DFT results

When Cu₂ZnSnSeTe₃ (Cm) ((001) in-plane biaxial strain of +3%) is calculated with PBEsol, the minimum optical phonon frequency ω_min at the Γ point (imaginary modes negative) is 50.54 1/cm.
When Zr₂CoNi (P2₁/m) ((001) in-plane biaxial strain of -1%) is calculated with PBEsol, the minimum optical phonon frequency ω_min at the Γ point (imaginary modes negative) is 92.87 1/cm.
When ScGaAl₂N₄ (Cmmm) (-0.75% [100] uniaxial strain) is calculated with HSE06, the minimum optical phonon frequency ω_min at the Γ point (imaginary modes negative) is 193.7 1/cm.
We ran PBEsol on Ba4SbICl4 (Cm) (+1.5% uniaxial strain along [010]) and found that its minimum optical phonon frequency ω_min at the Γ point (imaginary modes negative) is 38.01 1/cm, its mean electronic dielectric constant ε∞ is 4.339 and its static refractive index n(0) averaged over directions is 2.083.